r²SCAN molecular dynamics predicts that the recoil ejection of F from the surface of rearranged form of fluorinated β-Ga2O3(010), with terminal F and bridging F (F sitting 0.31 Å below the top atom, 2-fold coordinated to substrate Ga, one run after a 6.866 eV kick straight out along the normal, lateral cell area 1.37 nm², 0 K) has a vertical rise Δz of F at 6.65 fs of 0.54 Å, a vertical rise Δz of F at 14.44 fs of 1.07 Å, a vertical rise Δz of F at 22.54 fs of 1.51 Å, a vertical rise Δz of F at 35.24 fs of 2.03 Å, a vertical rise Δz of F at 51.75 fs of 2.56 Å and a vertical rise Δz of F at 69.75 fs of 3.04 Å.
r²SCAN molecular dynamics gives the recoil ejection of F from the surface of initially bare TiN(100), then modified (N replaced by 3 F: 5.6 per nm²) (kick along the outward normal to the F atom, which has 3 F-Ti bonds to the surface and lies 2.81 Å below the highest atom, 0.71 nm² cell at 0 K, one trajectory after a recoil of 10.77 eV) a vertical rise Δz of F at 47.58 fs of 3.57 Å, a vertical rise Δz of F at 56.26 fs of 4.02 Å, a vertical rise Δz of F at 67.34 fs of 4.55 Å, a vertical rise Δz of F at 77.07 fs of 5.00 Å and a vertical rise Δz of F at 89.36 fs of 5.54 Å.
r²SCAN molecular dynamics gives the recoil ejection of F from the surface of initially bare Ge(100), with buckled dimers (p(2×2)), then modified (added F: 12.5 per nm²) (kick along the outward normal to the F atom, which has 1 F-Ge bond to the surface and is outermost, 1.28 nm² cell at 0 K, one trajectory after a recoil of 5.395 eV) a vertical rise Δz of F at 7.74 fs of 0.53 Å, a vertical rise Δz of F at 17.82 fs of 1.06 Å, a vertical rise Δz of F at 31.9 fs of 1.58 Å, a vertical rise Δz of F at 47.17 fs of 2.02 Å and a vertical rise Δz of F at 70.05 fs of 2.56 Å.